Simulation summary

1. PtPdSe2S2 (P21): DFT (r2SCAN) (remark: doubtful: the gap is so narrow that the bands may be inverted) effective mass of electrons 0.52 m₀